First-principles data

Task: estimate the r2SCAN result for AlNi [P213, cubic].
Answer: total magnetic moment per atom 0.00 μB per atom